DFT results

Calculations on hexagonal scandium titanium tin nitride (ScTiSnN) (space group P6$_{3}$mc) with MACE-MPA-0 (machine-learned potential) yield a formation energy of -1.22 eV per atom.
With r2SCAN, we obtain for monoclinic zirconium indium gallium nitride (Zr$_{6}$InGa$_{2}$N$_{3}$) (space group C2/m) a mean distance from the In site to its 12 nearest neighbours of 3.136 Å.
With HSE06, we obtain for hexagonal intermetallic AuIn (space group P6$_{3}$/mmc) a volume of 22.5 Å³ per atom.
Calculations on tetragonal In$_{2}$BP$_{3}$ (space group I-4m2) with r2SCAN yield a theoretical smallest direct gap of 0.542 eV.
Calculations on CrIr3 (space group Pm-3m) (-1.5% biaxial strain in the (110) plane) with r2SCAN yield a lowest optical phonon at the zone centre (negative if imaginary) of 126.9 cm⁻¹.
Calculations on orthorhombic zirconium boride (Zr$_{3}$B$_{4}$) (space group Immm) with rSCAN yield a density of states within about 0.2 eV of the Fermi level of 0.443 states/eV per atom.
With MACE-MPA-0 (machine-learned potential), we obtain for rhombohedral intermetallic Ba$_{2}$Pt$_{3}$ (space group R-3m) a volume of 29.1 Å³ per atom.
With HSE06+D3(BJ), we obtain for monoclinic LuSbI$_{6}$ (space group C2) a volume of 39.0 Å³ per atom.
With HSE06, we obtain for tetragonal ordered Sn$_{0.5}$Ge$_{0.5}$S$_{2}$ (space group I-4) ((100) biaxial strain, ε$_{∥}$ = +4.5%, ε$_{⊥}$ = 0) a lowest optical phonon at the zone centre (negative if imaginary) of 74.44 cm⁻¹.
Calculations on AlB3N4 (space group P-43m) (-0.5% uniaxial strain along [110]) with LMBJ yield a theoretical smallest direct gap of 5.054 eV.
Calculations on cubic calcium zinc oxide (Ca$_{3}$ZnO$_{4}$) (space group Pm-3m) with LDA yield a formation energy of -2.81 eV per atom.
Calculations on tetragonal intermetallic BaNiSn$_{3}$ (space group I4mm) with PBEsol yield a phonon-limited resistivity at 300 K of 19.6 μΩ cm.
Calculations on orthorhombic calcium lanthanum nickel silicide (CaLaNi$_{2}$Si$_{4}$) (space group Amm2) ((100)-plane biaxial strain: +3%) with r2SCAN yield a longest distance from Si to its first shell of neighbours of 2.475 Å and a strain normal to the (100) plane of -1.807 %.
Calculations on trigonal platinum silver boride (Pt$_{2}$AgB) (space group P-3m1) with HSE12s (remark: doubtful: it relaxed to a cell whose proportions differ from the given one's by over 8%) yield a volume of 14.3 Å³ per atom.
Calculations on delta-Pd$_{2}$Al$_{3}$ (space group P-3m1) (1.5 GPa) with MEAM (force field) yield a lowest optical phonon at the zone centre (negative if imaginary) of 93.11 cm⁻¹.
Calculations on triclinic ordered Mo$_{0.5}$W$_{0.5}$V$_{4}$ (space group P-1) with AM05 yield a density of states within about 0.4 eV of the Fermi level of 1.361 states/eV per atom.
With SevenNet-0 (machine-learned potential), we obtain for Zr4Ag3AuZn4 (space group Imm2) a transverse speed of sound in a polycrystal of 1.677 km/s and an elastic Debye temperature of 213.6 K.
Calculations on monoclinic Mg$_{2}$SnPbS$_{2}$Se$_{2}$ (space group Cm) (uniaxially strained by -2% along [001]) with PBEsol (remark: without LO-TO splitting) yield a highest zone-center phonon of 306 cm⁻¹.
Calculations on monoclinic silver manganese aluminum telluride (AgMnAlTe$_{3}$) (space group Cm) with r2SCAN (remark: not the ground state) yield a formation energy of -0.47 eV per atom.
Calculations on orthorhombic barium copper tin antimonide (BaCuSnSb) (space group Cmcm) with PBEsol (remark: without LO-TO splitting) yield a highest zone-center phonon of 178 cm⁻¹.
With HSE06, we obtain for tetragonal intermetallic V$_{3}$Al (space group P4/mmm) ((100) biaxial strain, ε$_{∥}$ = -2.4%, ε$_{⊥}$ = 0) (remark: without LO-TO splitting) a highest zone-center phonon of 366 cm⁻¹.
With RPA@r2SCAN, we obtain for tetragonal titanium copper germanide (Ti$_{2}$CuGe) (space group P4/mmm) a formation energy of -0.37 eV per atom.
With PBEsol, we obtain for monoclinic AgAlSe$_{2}$O$_{8}$ (space group C2/m) a lowest optical phonon at the zone centre (negative if imaginary) of 37.69 cm⁻¹, a mean electronic relative permittivity of 3.529 and a long-wavelength refractive index (mean over directions) of 1.879.
With PBEsol, we obtain for rhombohedral ordered AlP$_{0.6}$Sb$_{0.4}$ (space group R3m) a bulk modulus of 70 GPa.